Relaxed structures from a DFT study of N on O's site near the interface of amorphous HfO2 on amorphous InGaZn4O7

They can include metastable forms and reference structures, such as a clean host or a free molecule. Learned potentials proposed many of the starting structures, and made any amorphous part.

A periodic cell (Ga22Hf80In22NO313Zn88, charge +1), relaxed in HSE06:
526
Lattice="11 11 0 -11 11 0 0 0 26.5684" pbc="T T T"
O 7.495 9.058 0.025
O -6.651 8.598 0.085
O 4.728 8.555 0.296
O -0.263 18.25 0.509
O 2.928 6.638 0.591
O 0.162 7.282 0.616
O 2.847 17.502 0.623
In 1.588 13.654 0.702
In 1.498 2.546 0.843
Zn 1.995 8.297 0.87
O -4.263 8.935 0.919
O -1.317 9.533 0.895
Zn 0.001 10.977 0.868
Zn -3.677 7.088 1.129
O 1.775 10.105 1.101
Zn -10.856 10.893 1.129
Zn -3.874 18.07 1.102
O -1.276 20.642 1.136
O -4.866 5.543 1.336
Zn -5.048 12.715 1.336
Zn 6.036 12.812 1.278
O 1.216 15.553 1.327
O -4.856 16.313 1.322
O 1.388 4.532 1.4
Zn -8.179 8.39 1.399
O -9.129 10.021 1.357
O 5.404 10.888 1.427
N 5.305 7.935 1.503
O -5.861 10.927 1.514
Zn 3.428 11.11 1.474
In -3.082 10.481 1.592
In 7.882 10.515 1.6
Zn 4.446 6.214 1.901
O -0.052 12.66 1.939
Zn 4.373 17.072 1.914
O -0.091 1.685 2.051
Zn -7.688 11.075 2.143
Zn -0.865 7.991 2.219
O 2.747 12.814 2.238
Zn -0.859 18.958 2.245
O -3.089 12.393 2.302
O 7.85 12.418 2.396
Zn -5.506 9.131 2.517
O -8.361 12.882 2.465
O 5.524 14.117 2.596
O -2.083 4.14 2.695
Zn -4.068 4.379 2.702
Ga -1.614 13.344 2.743
O -5.493 14.005 2.678
O -2.064 15.089 2.697
Zn -4.053 15.254 2.695
O -2.627 18.239 2.744
Ga -1.678 2.378 2.801
O -2.557 7.252 2.794
Zn 5.281 9.292 2.803
O -6.833 7.808 2.857
Zn 1.537 5.232 3.136
Zn 1.482 16.153 3.099
O 3.528 5.595 3.54
O 7.061 9.939 3.547
O 3.461 16.379 3.538
O -3.987 9.937 3.592
Zn 1.12 12.723 3.562
In 3.787 14.171 3.604
O 0.122 17.481 3.641
Zn 1.023 1.889 3.743
O 0.148 6.481 3.686
In -7.206 14.197 3.688
O -0.656 9.161 3.925
O 4.152 10.403 3.937
O -7.042 10.58 4.002
O -0.74 20.129 4
In -1.943 5.712 4.13
In -1.964 16.684 4.085
O 1.773 14.448 4.273
O 1.815 3.607 4.374
Zn 8.206 8.621 4.381
Zn -5.257 11.232 4.402
Zn 5.874 11.324 4.394
O -0.99 1.887 4.528
O 2.3 8.252 4.509
Zn -2.812 8.711 4.506
O -0.952 12.828 4.473
O -3.896 4.881 4.629
O -3.901 15.836 4.616
Ga 3.591 17.99 4.6
O 2.182 19.337 4.594
Zn -0.85 10.926 4.697
Zn 10.151 10.935 4.733
Ga 0.473 7.935 4.767
Ga 0.414 18.895 4.801
Ga 3.481 6.796 4.975
O 1.424 11.264 5.003
O 5.007 13.061 5.021
Ga 2.847 9.957 5.1
O -9.71 11.312 5.096
O -6.021 13.073 5.098
Ga -8.268 10.012 5.173
Zn -4.618 14.322 5.486
Zn 6.354 14.37 5.483
O 5.082 7.405 5.587
O -2.69 7.19 5.678
O -5.954 7.368 5.673
O -2.713 18.158 5.654
Zn 1.089 15.618 5.779
O -0.928 15.923 5.814
Zn 1.017 4.625 5.866
O -0.951 4.942 5.867
Zn -1.391 14.021 6.044
Zn -1.441 3.044 6.113
Zn -4.474 6.143 6.081
O -2.11 10.355 6.068
O 8.909 10.434 6.125
O 2.408 17.041 6.15
Zn -4.465 17.121 6.051
O 2.412 5.984 6.306
O -5.004 10.815 6.389
O 6.024 10.844 6.374
O 0.17 7.911 6.574
Ga 1.249 12.313 6.556
O 0.109 18.89 6.61
Ga 1.2 1.308 6.673
O -3.198 13.378 6.705
O 7.765 13.417 6.743
Zn -5.698 8.931 6.813
Zn 5.344 8.955 6.794
Zn -6.321 12.28 6.811
Zn 4.705 12.313 6.775
O 0.549 13.971 6.843
O 0.496 2.97 6.914
O -7.73 9.485 6.896
O 3.311 9.464 6.854
Ga -3.318 11.465 6.917
O -5.623 15.525 6.895
O 5.371 15.494 6.889
Ga 7.688 11.504 6.959
In -1.527 6.557 7.328
Zn -0.783 9.553 7.337
In -1.519 17.517 7.295
O -8.139 12.105 7.44
O 2.886 12.094 7.371
Zn 3.713 16.305 7.441
Zn -0.833 20.541 7.35
Zn 2.007 18.66 7.548
Zn 3.738 5.209 7.62
O 0.117 11.309 7.619
O 0.127 0.262 7.73
Zn 1.956 7.648 7.667
O -3.357 5.529 7.983
O -3.339 16.504 7.991
O -4.722 8.316 8.407
O 6.267 8.304 8.393
In -4.381 14.652 8.415
In 6.587 14.67 8.432
Ga -8.324 10.436 8.51
Ga 2.704 10.462 8.454
O -5.742 13.033 8.527
O 5.245 13.027 8.515
Zn 0.667 14.881 8.643
Zn 0.642 3.871 8.718
O -0.279 5.58 8.714
O -1.603 8.396 8.714
O -3.307 11.236 8.727
O -0.298 16.561 8.712
O 3.489 17.874 8.743
O -1.649 19.378 8.729
O 3.454 6.87 8.798
O 1.447 9.148 8.844
O 7.683 11.248 8.762
O 2.621 15.155 8.89
O 1.473 20.074 8.889
O 2.607 4.133 8.96
Zn -7.673 13.334 9.238
Zn 3.326 13.366 9.204
Ga 0.266 11.931 9.364
Ga 0.267 0.903 9.461
In -4.244 6.486 9.6
Zn 4.582 8.296 9.649
O -6.793 10.238 9.636
O 4.196 10.234 9.617
Zn -5.237 11.516 9.611
Zn 5.746 11.527 9.619
In -4.23 17.472 9.6
Zn -6.428 8.297 9.664
O -0.301 2.577 9.811
In -3.297 9.344 9.806
In 7.68 9.342 9.826
O 2.062 11.799 9.786
O -0.292 13.6 9.753
O -8.937 11.776 9.852
O -5.646 15.935 10.034
O 5.368 15.938 10.047
In -0.129 19.914 10.244
In -0.091 8.978 10.278
O -0.884 10.929 10.34
Ga -0.687 5.942 10.448
O 10.116 10.872 10.383
Zn -2.708 12.353 10.412
Zn 8.263 12.357 10.443
O -3.617 14.127 10.398
O 7.372 14.135 10.403
In 3.309 16.55 10.407
Ga -0.7 16.9 10.445
In 3.307 5.545 10.477
O -2.53 6.122 10.849
O -4.752 8.039 10.915
O 6.212 8.024 10.9
O -2.541 17.096 10.868
O 0.548 7.164 11.01
O 4.062 13.131 11.047
O -4.054 11.01 11.092
O 6.914 11.008 11.104
O -6.926 13.122 11.069
O 0.504 18.136 11.061
Zn -5.421 14.372 11.354
Zn 5.567 14.382 11.368
O -2.001 8.894 11.472
In 3.334 11.025 11.534
O -2.034 19.871 11.488
Zn -2.535 4.28 11.607
O -7.248 7.329 11.561
O 3.739 7.293 11.626
In -7.645 11.009 11.56
Zn -2.537 15.257 11.634
O -0.513 4.573 11.691
Zn -0.215 13.613 11.715
O -0.519 15.55 11.702
Zn -0.228 2.63 11.772
O 1.571 9.905 11.936
O -9.392 9.904 11.996
Zn 2.029 8.044 12.113
O 2.433 15.734 12.142
Zn 2.031 19.034 12.101
O 2.417 4.7 12.175
Zn -1.538 10.647 12.24
Zn 9.472 10.621 12.247
O -1.895 12.617 12.295
O 9.098 12.603 12.296
Zn -8.236 13.696 12.432
Zn 2.752 13.727 12.401
Zn -2.709 7.409 12.501
Zn -2.692 18.38 12.521
Ga -5.81 8.012 12.567
Ga 5.187 8.008 12.578
O -6.226 9.809 12.618
O 4.746 9.803 12.598
O 1.035 1.885 12.99
Zn -4.56 10.812 12.952
Zn 6.409 10.814 12.958
O 1.032 12.882 12.955
Zn 0.598 5.46 13.075
Zn 0.585 16.481 13.065
O -5.83 15.003 13.189
O 5.153 15.009 13.2
O -4.462 7.029 13.401
O 6.542 7.02 13.403
O -2.798 4.106 13.525
O -7.26 11.971 13.477
O 3.726 11.97 13.456
O -2.789 15.106 13.557
O 1.43 7.153 13.712
Zn -9.93 10.875 13.725
Zn 1.051 10.883 13.695
O 1.466 18.153 13.724
Zn 3.519 4.975 13.804
O -1.453 6.674 13.85
O -4.421 12.62 13.822
O 6.561 12.628 13.815
Zn 3.49 15.993 13.813
Zn -4.486 5.1 13.939
O -0.799 9.984 13.895
Ga -2.694 13.28 13.875
Ga 8.287 13.282 13.864
O -1.43 17.666 13.874
O -0.78 20.973 13.894
Zn -4.478 16.089 13.963
Zn -0.257 8.121 14.316
O -3.809 9.586 14.3
O 7.181 9.585 14.291
Zn -0.224 19.119 14.309
O 2.933 14.171 14.419
O 2.954 3.164 14.46
O -0.056 4.285 14.626
O -6.487 8.149 14.64
O 4.515 8.15 14.631
Zn -6.906 10.269 14.596
Zn 4.078 10.274 14.581
O -0.057 15.296 14.634
Hf -6.165 13.214 14.708
Hf 4.811 13.222 14.698
O -8.778 9.745 14.939
O 2.204 9.729 14.877
Hf 1.112 2.684 15.011
Hf 1.1 13.681 14.986
O -1.673 12.546 15.211
O 9.326 12.529 15.18
Hf -1.729 5.263 15.309
Hf -1.712 16.268 15.349
Hf 2.574 7.714 15.38
Hf -2.24 10.307 15.416
Hf 8.76 10.313 15.389
Hf 2.59 18.718 15.415
O 3.062 5.752 15.497
Hf -4.475 7.844 15.525
Hf 6.52 7.844 15.511
O 3.057 16.752 15.534
O -3.743 5.889 15.59
O -10.027 11.848 15.621
O 0.969 11.838 15.582
O -3.725 16.901 15.607
O -6.215 11.679 16.035
O 4.782 11.67 16.013
O 0.642 7.921 16.119
O -2.529 8.337 16.137
O -5.913 14.778 16.052
O 5.043 14.758 16.065
O 0.648 18.921 16.13
O -2.521 19.34 16.12
O -2.814 3.754 16.198
O -2.812 14.774 16.241
O 7.563 11.443 16.57
O -3.447 11.45 16.583
O -0.728 20.983 16.635
O -0.732 9.963 16.661
O 1.806 3.292 16.834
Hf 1.323 10.246 16.849
O 1.801 14.289 16.802
Hf -9.672 10.259 16.889
O -5.602 6.57 17.018
O 5.381 6.564 16.999
O -5.144 9.1 16.998
O 5.86 9.094 16.986
O -1.195 6.009 17.082
O 2.914 8.743 17.141
O -1.176 17.019 17.142
Hf 3.351 4.612 17.174
O -8.084 8.721 17.2
Hf -2.274 13.082 17.241
Hf 8.748 13.076 17.205
Hf 3.357 15.606 17.21
Hf -4.41 4.699 17.357
Hf -4.42 15.711 17.37
Hf -0.865 7.991 17.496
Hf -0.889 19.03 17.464
Hf -5.155 11.055 17.689
Hf 5.852 11.058 17.672
O -0.757 3.493 18.038
O -9.066 11.678 18.117
O 1.945 11.664 18.064
O -0.767 14.486 18.072
Hf -6.506 7.9 18.207
Hf 4.47 7.922 18.161
O -0.873 1.011 18.323
O 2.956 6.221 18.346
O -0.864 12.005 18.297
O 7.23 13.811 18.292
O -3.762 13.868 18.349
O 3.02 17.217 18.423
Hf 0.882 2.278 18.535
Hf 0.901 13.264 18.49
O -6.134 15.248 18.509
O 4.9 15.256 18.526
O 0.436 9.303 18.636
O -3.317 5.766 18.699
O -3.329 16.82 18.747
O 0.365 20.343 18.651
O -2.233 19.64 18.927
O -2.215 8.66 18.956
O -6.288 9.869 18.98
O 4.7 9.876 18.953
O 7.458 11.225 19.042
Hf -1.446 5.104 19.15
O -3.539 11.282 19.052
O 2.293 3.794 19.216
O 0.191 6.735 19.24
O -5.947 12.481 19.219
O 5.106 12.47 19.225
O 2.332 14.785 19.167
Hf -1.443 16.09 19.19
O 0.306 17.808 19.368
Hf -1.678 10.616 19.598
Hf 9.326 10.587 19.601
O 5.594 7.38 19.807
O -5.368 7.445 19.894
Hf 1.806 5.68 20.072
Hf -6.846 14.203 20.093
Hf 4.176 14.22 20.114
Hf 1.843 16.625 20.145
Hf -3.359 18.61 20.238
O -2.355 3.597 20.335
Hf 7.187 12.97 20.285
Hf -3.339 7.727 20.353
Hf 1.081 8.847 20.424
Hf -3.817 12.989 20.352
O -2.359 14.637 20.421
Hf 1.02 19.705 20.407
O 0.598 1.974 20.539
O 0.629 12.942 20.474
O 2.691 7.566 20.633
Hf -6.675 10.957 20.574
Hf 4.362 10.966 20.564
O -0.079 4.668 20.747
O -8.627 10.225 20.683
O 2.396 10.343 20.662
O -0.054 15.611 20.716
O 2.698 18.5 20.755
O -2.059 6.376 20.928
O -2.027 12.148 20.861
O 8.939 12.099 20.863
O -2.006 17.375 20.891
O -0.162 10.352 21.055
O -5.133 14.44 21.089
O 5.904 14.407 21.104
O -0.169 21.29 21.082
O 3.534 5.001 21.172
O -7.721 12.634 21.187
O 3.347 12.673 21.173
O -2.653 9.538 21.324
O 8.314 9.465 21.307
O 3.45 15.803 21.322
O -4.877 11.518 21.431
O 6.165 11.492 21.459
Hf -0.936 13.74 21.528
Hf -1.032 2.724 21.57
Hf 4.656 7.343 21.641
Hf -6.329 7.428 21.752
O 4.759 9.393 21.818
O -6.281 9.459 21.926
Hf -9.481 11.671 21.863
Hf 1.592 11.792 21.916
O 6.7 7.855 22.106
O -0.063 7.956 22.074
O -0.113 18.918 22.087
O -4.273 8.005 22.218
Hf -0.778 5.871 22.412
O 1.387 5.943 22.355
O 1.345 16.818 22.363
Hf -0.843 16.848 22.484
Hf 6.655 9.932 22.621
O -5.259 5.917 22.677
O 5.568 5.852 22.738
Hf -4.396 10.07 22.748
O -3.285 13.46 22.692
O 7.861 13.583 22.668
O 1.482 13.978 22.795
Hf -1.073 9.929 22.91
Hf -1.084 20.807 22.948
O -0.208 1.162 22.958
O 1.778 3.271 22.999
O 1.44 9.747 23.045
O -0.206 12.083 23.014
Hf -4.477 15.048 22.961
Hf 6.48 15.092 22.954
Hf 3.006 4.692 23.134
O -9.668 9.699 23.136
O -0.689 3.942 23.182
O -0.852 14.912 23.205
Hf 2.706 15.407 23.226
O 3.514 7.363 23.337
O -2.843 16.511 23.302
O 3.541 18.44 23.422
O -2.7 5.514 23.464
Hf 1.508 7.723 23.471
Hf 1.458 18.613 23.508
O -2.718 10.902 23.608
O 8.258 10.876 23.562
O -6.381 14.431 23.622
O 4.559 14.456 23.583
O 2.658 11.811 23.72
O -8.729 11.931 23.811
O -2.123 8.311 23.87
O -2.379 19.345 23.905
Hf 7.021 7.022 24.086
Hf -3.876 7.097 24.145
O -5.308 11.555 24.228
O 5.736 11.6 24.283
O 5.799 8.8 24.401
O -0.165 17.683 24.424
Hf 0.539 2.481 24.477
O -4.884 8.906 24.53
Hf 0.212 13.581 24.526
O 0.032 6.779 24.6
Hf 7.797 12.565 24.568
Hf -3.304 12.549 24.674
Hf -7.004 12.828 24.807
Hf 4.108 12.866 24.825
O 2.335 16.728 24.782
Zn -1.884 4.186 24.858
O 2.555 5.716 24.867
O -0.204 9.744 24.878
O 7.087 14.58 24.936
O -0.415 20.687 24.929
Hf 1.842 10.515 25.021
O -3.804 14.635 24.975
O -1.467 2.179 25.105
Hf -9.279 10.384 25.109
Zn -2.093 15.715 25.211
O 5.561 6.102 25.312
O -5.418 6.154 25.279
O 2.269 8.522 25.292
O -1.541 12.99 25.269
O 2.307 14.049 25.262
O 2.005 19.349 25.337
Hf 3.985 7.246 25.405
Hf 3.849 18.143 25.453
O 2.387 2.918 25.58
O -0.016 4.151 25.71
Hf -1.159 8.149 25.689
O -7.39 10.982 25.727
O -0.22 15.251 25.73
Hf 5.779 10.227 25.95
O 3.717 11.056 25.919
O -2.794 17.572 25.85
Hf -1.603 19.332 25.883
O -2.759 6.965 25.962
O 0.864 12.064 25.969
O 0.772 0.934 26.073
Hf -5.489 10.173 26.053
Hf 1.116 5.648 26.312
O -5.929 13.517 26.329
Zn -5.149 15.313 26.273
Zn 5.852 15.428 26.257
Hf 0.914 16.831 26.308
O -3.815 11.427 26.363
O 7.244 11.677 26.364
O 4.926 13.702 26.429
